PBE0-D3(BJ)//ωB97X-D3(BJ) gives dissociative electron capture by gaseous FeF₂(CO) to give FeF(CO) + F⁻ (remark: not checked against measurements) a minimum energy thermochemically required for the reaction at 0 K of 1.46 eV.

r2SCAN+rVV10 predicts that the band of the bend of OH bonded to two Hf (the highest in wavenumber of 5 such; one mode per cell) at the reacting site after the step O-H* + HfCl4 → O-HfCl3* + HCl on OH-terminated monoclinic HfO₂(001) (7.6 bridging OH nm⁻²) (cell area 1.1 nm²) (remark: such values missed their lab check in r2SCAN+rVV10; the product may have lower forms) has a harmonic frequency ω of 1215 cm-1 and a harmonic freq. (deuterated, H → D) of 877 cm-1.

r2SCAN+rVV10 predicts that the band of the antisymmetric C-H stretch of CH3 bonded to N (the 2nd highest in wavenumber of 3 such; one mode per cell) at the reacting site after the step N-H* + HfCp(NMe2)3 → N-Hf(C5H5)(NMe2)2* + HNMe2 on β-Si₃N₄(0001) with NH₂ and NH coverages of 6.0 and 6.0 nm⁻² (cell area 1.5 nm²) (remark: such values missed their lab check in r2SCAN+rVV10; the product may have lower forms) has a harmonic frequency ω of 3061 cm-1, an anharmonic wavenumber ν̃_anh (Morse approximation) of 2921 cm-1 and a harmonic freq. (deuterated, H → D) of 2263 cm-1.

r²SCAN gives the V_{Si} defect in CaSi₂ (R3̄m) (remark: this method missed its lab check on diffusion in compounds; a lower path may exist) an E_m along c of 5.21 eV and an activation energy for diffusion along c (formation + migration), stoichiometric crystal at 300 °C of 6.19 eV.

HSE06-D3(BJ)//r2SCAN+rVV10 predicts that the reaction InCH3(g) + H* → InH(CH3)* (insertion in a surface bond) at a surface P atom on InP(001)-2×2:H (one H atom per surface dimer, 1.39 nm² supercell) (remark: not checked against measurements; a lower path may exist) has a transition-state energy relative to the adsorbed state of 0.87 eV, an energy of the transition state above the separated reactants of -0.09 eV and a reverse barrier height E_b,rev of 1.25 eV.

RPBE ΔSCF on r2SCAN+rVV10 geometries predicts that a surface W atom (bonded to 10 W, and to Cl of the adsorbate; level with the adsorbate-free surface's top heavy atom; one of 8 alike) beside the adsorbed product of the step MoCl4* → MoCl3* + Cl* (earlier: MoCl5 dissociates at its bond to Cl) on clean W(110) surface (at a coverage of 0.88/nm²) (remark: its lab check passed, but had no case like this; the product may have lower forms) has a W 4f7/2 core-level binding energy (CLBE, Fermi-level reference, aligned to one measured peak) of 31.20 eV and a W 4f7/2 chemical shift referenced to the substrate's own W 4f7/2 line of -0.20 eV.

HSE06 ΔSCF predicts that the mean line of the regular Y atoms inside the amorphous Y2O3 in a stack of amorphous Y₂O₃ film on amorphous SiO₂ (remark: one small model of the interface) has an Y 3d binding-energy shift from gaseous YF₃, with the solid referenced to the VBM of amorphous Y₂O₃ and the gas to the vacuum level of -11.47 eV.

r2SCAN with semicore states predicts that an O atom (bonded to 2 In, 1 Ga and 1 Zn at 1.83 to 2.36 Å) in amorphous InGaZnO4 of low density (5.24 g/cm³) (defect-free, quenched sample 3) (remark: such values missed their lab check; a learned potential made the glass) has a nuclear quadrupole coupling constant C_Q of ¹⁷O of -2.53 MHz.

LAK on r2SCAN geometries gives an In atom (neighbours O at 2.09, 2.10, 2.16 and 2.18 Å; nearest metal In at 3.31 Å; 1.98 Å from the defect) with the most spin in its sphere at an O vacancy (charge +1; the missing O was bonded to 4 In; nearest metals In at 2.0 Å, In at 2.2 Å, In at 2.3 Å, In at 2.7 Å and In at 3.4 Å) in In₂O₃ with an amorphous structure (remark: not checked against measurements; a learned potential made the glass; it may ionize in a larger cell; the isotropic part lacks core polarization; this form is never the stable one in HSE06) a ¹¹⁵In isotropic hyperfine coupling constant of 1753 MHz, a smallest-magnitude principal value of the ¹¹⁵In hyperfine tensor of 1694 MHz, a second-strongest principal hyperfine coupling to the indium-115 nucleus of 1699 MHz and a ¹¹⁵In hyperfine coupling tensor principal component (largest in magnitude) of 1867 MHz.

PBE0-D3(BJ)//ωB97X-D3(BJ) predicts that the reactant-side complex (gas-phase insertion, AlF₃ + SiF₂ → Al(SiF₃)F₂) (in the singlet electronic state) (remark: not checked against measurements) has an enthalpy at 298 K with respect to the infinitely separated reactants of -50.6 kJ mol⁻¹.

DLPNO-CCSD(T)/CBS//B3LYP-D4 plus ωB97M-V/SMD solvation gives the cleavage of the Ge-Cl bond in Ge(OH)₃-Cl by aqueous F⁻ (plus 3 explicit H2O, etchant conc. 1 M, proceeding associatively) (remark: this method missed its lab check; the change with temperature is unreliable) a base-10 logarithm of the per-bond Eyring rate in s⁻¹ at 80 °C and an etchant concentration of 1 mol L⁻¹ of 6.9.

r²SCAN predicts that an O atom (bonded to 3 Ga and 1 Zn; 3.14 Å from the defect) at an O vacancy holding one H (charge +1; as H on metal; the missing O was bonded to 1 Ga and 3 Zn; nearest metals Zn at 1.8 Å, Zn at 1.9 Å, Zn at 2.3 Å, Ga at 2.8 Å and Zn at 3.3 Å) in a-In–Ga–Zn–O with cation ratio In:Ga:Zn = 1:3:6 (remark: not checked against measurements; a learned potential made the glass; without the cell's charged background, about 0.2 eV higher per unit of positive charge; with the core hole its sign may differ) has an initial-state oxygen 1s core-electron binding energy minus its mean value in the film without defects of 0.85 eV and an O 1s binding energy shift without final-state effects, relative to the same atom in the absence of the defect of 0.07 eV.

scalar-relativistic LDA predicts that an isolated pair of neutral Si and Re atoms (lowest electronic state found, relative to the separate atoms) (remark: not checked against measurements) has a pair interaction energy at an interatomic distance of 0.25 Å of 9784.5 eV, a pair interaction energy at an interatomic distance of 0.3 Å of 6226.8 eV, a pair interaction energy at an interatomic distance of 0.35 Å of 4168.3 eV, a pair interaction energy at an interatomic distance of 0.4 Å of 2897.6 eV, a pair interaction energy at an interatomic distance of 0.45 Å of 2059.2 eV and a pair interaction energy at an interatomic distance of 0.5 Å of 1482.8 eV.

CCSD(T)//ωB97X-D3(BJ) predicts that the gas-phase dissociative ionization e⁻ + AuS → Au + S⁺ + 2 e⁻ (remark: not checked against measurements; includes a large, rough spin-orbit shift) has a minimum energy thermochemically required for the reaction at 0 K of 12.91 eV.

CCSD(T) with measured sublimation enthalpies and rev-vdW-DF2's formation energy of the solid gives the reaction Ti(N(CH3)2)2Cl2(g) + 3/2 [AlI3]2(g) + 7/2 H2(g) → TiAl(s) + 2 AlCl(g) + 2 CH3NCH2(g) + 9 HI(g) a ΔH_r at 298 K of 15.80 eV.

PBE0-D3(BJ)//ωB97X-D3(BJ) gives the gas-phase dissociative electron attachment e⁻ + GaMe3 → GaMe2⁻ + CH3 (remark: not checked against measurements) a minimum energy thermochemically required for the reaction at 0 K of 2.24 eV.

r2SCAN+rVV10 predicts that Ga-doped wurtzite AlN with Ga on 66.7% of cation sites (relaxed lattice parameters and positions (zero stress), one Ga₃₂Al₁₆N₄₈ SQS, no configurational averaging) has an ε_11^S (static, ⊥ c) of 8.90 and a κ_33 (static, fixed strain) of 9.96.

r2SCAN + T-matrix and Boltzmann transport predicts that interstitial Zn in zinc-blende GaP (F-43m) (charge +2, no free-carrier scattering, 1e20 defects/cm³) (remark: this method missed its lab check on dopants that give free carriers; the defect's scattering is probably a little low) has a mean phonon-defect scattering rate at 0.5 THz (force-constant perturbation only) of 0.0029 ns⁻¹, a mean phonon-defect scattering rate at 1 THz (force-constant perturbation only) of 0.063 ns⁻¹, a mean phonon-defect scattering rate at 1.5 THz (force-constant perturbation only) of 0.58 ns⁻¹, a mean phonon-defect scattering rate at 2 THz (force-constant perturbation only) of 4.8 ns⁻¹ and a mean phonon-defect scattering rate at 3 THz (force-constant perturbation only) of 53 ns⁻¹.

harmonic transition-state theory on rev-vdW-DF2 gives the reaction Ni(iPr-dad)* → Ni(CH3CH(CH2)NCHCHNCH(CH3)CH3)* + H* on Ni-terminated δ-Ni2Si(100) (axes b < a < c) (iPr-dad: 1,4-diisopropyl-1,4-diazabutadiene) (remark: this method missed its lab check on barriers) a log10 of the forward rate coefficient in s⁻¹ at 200 °C of 1.5, a log10 of the forward rate coefficient in s⁻¹ at 300 °C of 3.4, a log10 of the forward rate coefficient in s⁻¹ at 400 °C of 4.8 and a log10 of the reverse reaction rate per site in s⁻¹ at unit coverages and 300 °C of 9.0.

r2SCAN+rVV10 gives the reaction Si-N + H2O → Si-OH + H-N of one molecule with one Si-N bond in Si₅₂N₅₆H₁₆ supercell representing Si-rich amorphous SiN:H with 13 at% H (at one 1.75 Å bond picked for a low transition state, with the attacked Si bonded to 3 N and 1 Si, and the leaving N to 1 H and 2 Si at angles of 109° and 123° to the bond, at the transition state) (remark: the glass is a bond-switching model; the attacked bond doesn't fully break) a QTAIM charge of the attacked Si center of 2.69 e, an AIM charge on the departing nitrogen atom of -1.86 e, a Bader charge on the O atom of the molecule of -1.35 e and a q_Bader(transferred H) of 0.59 e.

transition-state theory on r2SCAN+rVV10 gives the reaction O-[C3H9Si]* + MoCl5 → O-MoCl4* + [C3H9Si]Cl at a full inhibitor layer of (dimethylamino)trimethylsilane (bound by SiMe3(NMe2) + H* → SiC3H9* + C2H7N; 3.9 per nm²) on amorphous Ta₂O₅ surface with an OH density of 4.7 nm⁻² (A = 1.27 nm², P = 10 Pa) (remark: not checked against measurements; a higher saddle may lie on the way; an unconfirmed saddle; one patch of a glass that a learned potential made; other bonds change too; the slab has a lower form; with estimated vibrations) an Arrhenius activation energy at 400 °C, relative to the adsorbed state of 2.86 eV, a lg(A/s⁻¹) for the forward reaction of the adsorbed reactant, T = 400 °C of 12.8, a log10 of the rate constant from the adsorbed state in s⁻¹ at 400 °C of -8.5, a log10 k_r (reverse reaction, k_r in s⁻¹) at 400 °C of 5.8 and a lg of the reactive collision probability at the surface at 400 °C of -22.3.

rev-vdW-DF2//r2SCAN+rVV10 gives the reaction SiHCl(g) → SiHCl* (addition to dangling bonds; the Si atom bridges the two sites) at the two atoms of one dimer (bare Si and bare Si) on otherwise H-terminated Si(001)-(2×1) (2.36 nm² surface cell) (remark: not checked against measurements; one of the step's bonds has already formed) an E_ads of the unreacted molecule (negative = bound) of -1.69 eV.

r²SCAN gives slip by [100] on (010) in NbP (I41md) (between atomic planes 1.67 Å apart) a magnitude of the slip displacement vector of 3.340 Å.

r2SCAN with HSE06 band edges + a hydrogenic model with r2SCAN's band mass predicts that the Br_{O} defect in ordered inverse spinel O₄SnZn₂ (P4₁22) (8d site bonded to 3 Zn and 1 Sn atoms, mean bond distance 2.04 Å, synthesis conditions minimizing the defect formation energy, μ_Br = μ_Br(element) + (-1.33 eV), μ_O = μ_O(element) + (-2.81 eV)) (remark: not converged with the cell's size; not checked against measurements) has a defect formation energy at the valence band maximum (q = 0) of 2.33 eV.

LAK on r2SCAN geometries predicts that a Ga atom (bonded to 5 O; 3.70 Å from the defect) at an O vacancy holding two H (charge +2; as one H on metal and a hydroxyl; the missing O was bonded to 3 Ga; nearest metals Ga at 2.0 Å, Ga at 2.2 Å, Ga at 2.6 Å, Ga at 3.2 Å and Ga at 3.4 Å) in amorphous indium gallium oxide with an atomic In:Ga ratio of 1:5 (remark: such values missed their lab check; a learned potential made the glass) has a ⁷¹Ga C_Q of 20.4 MHz.

r2SCAN + SOC predicts that Al₂LiRh (Fm3̄m) (crystal structure from r2SCAN) has a resistivity–mean free path product, constant-λ approximation of 8.42 ×10⁻¹⁶ Ω m².

ωB97M-V/SMD//B3LYP-D4 gives the silicon nitride wet-etch step in which water, aided by NH₃, cleaves the Si-N bond of the model cluster Si(OH)₃-N(SiH₃)₂ in aqueous solution (plus 3 explicit H2O, etchant conc. 1 M, proceeding associatively) (remark: this method missed its lab check; the change with temperature is unreliable; ωB97M-V's Si-N barriers are far below those from measured etch rates) a largest free energy barrier at 80 °C measured from the reactants or any preceding minimum of 87.1 kJ mol⁻¹ and a base-10 logarithm of the per-bond Eyring rate in s⁻¹ at 80 °C and an etchant concentration of 1 mol L⁻¹ of 0.0.

r²SCAN predicts that Mn on La's site in hexagonal La2O3 (P-3m1) (net spin 2 μB at charge +4 and 1 μB at charge +3) (remark: the spin is unsure; may be a broken-symmetry spin state; one charge would lose its carrier to a band; the host itself traps this carrier about as well; this method missed its lab check) has a (+3/+4) thermodynamic transition level above the valence band edge of -0.25 eV and a (+3/+4) thermodynamic transition level below the conduction band edge of 4.48 eV.

B3LYP-D4/C-PCM with 12 explicit outer waters predicts that [WO₂(C₂H₄NO₂)(OH)₂]⁻ in aqueous solution (octahedral, singlet, ligand bound by 1 amine N and 1 carboxyl O; ligand, in any protonation state: glycinate) has a W–O(ligand carboxyl) bond distance (mean) of 2.164 Å, an avg. d(W–N_amine) of 2.361 Å, a mean W=O distance of 1.763 Å, a mean bond length ⟨W–OH⟩ of 1.946 Å, a number of hydrogen bonds accepted from the solute by outer-shell water molecules of 3 and a number of H-bonds accepted by the solute from the outer waters of 7.

r2SCAN+rVV10 gives an isolated Ir adatom on Rh(111) (remark: this method missed its lab check on metal adatoms; functionals disagree on its spin; the slab's magnetism may be an artefact) an atomic adsorption energy with respect to the isolated atom (negative means binding) of -5.158 eV.

dielectric-dependent range-separated hybrid r2SCAN gives NO at an selenium site in freestanding monolayer 2H-WSe₂ (remark: such values missed their lab check) a (0/+1) thermodynamic transition level above the valence band edge of 0.32 eV, a (0/+1) thermodynamic transition level below the conduction band edge of 2.25 eV, an ε(+1/0) − E_vac of -5.44 eV, a (-1/0) thermodynamic transition level above the valence band edge of 1.37 eV, a (-1/0) thermodynamic transition level below the conduction band edge of 1.20 eV and an ε(0/-1) − E_vac of -4.39 eV.

r2SCAN on r2SCAN+rVV10 geometries predicts that an N atom (bonded to 2 C and Ga; one of 3 alike) of gaseous tris(dimethylamido)gallium (Ga(NMe2)3) (isolated molecule) has a N Bader charge (ground state) of -1.32 e and an atoms-in-molecules (AIM) charge on N with the core vacancy present and its charge counted of -1.20 e.